DFT results

* Aurivillius-phase BBN: rev-vdW-DF2 theoretical bandgap 1.52 eV [measured: band gap = 3.3 eV (tetragonal)]
* HfZrPtSe6 in Cm: DD-PBE0 theoretical bandgap 1.02 eV
* ordered GaTe0.25S0.75 in Pm, +1.12% [100]/[010] shear strain: LC-ωPBE theoretical bandgap 6.63 eV
* ScPt2Cd in P4/mmm, at 10 gigapascals: SCAN theoretical bandgap 0.00 eV